| crystal | space group | theory | calculated direct band gap [eV] |
|---|---|---|---|
| C2KO6Sc | R-3 | r2SCAN | 4.360 |
| GeSi4Sn | Cm | HISS | 1.416 |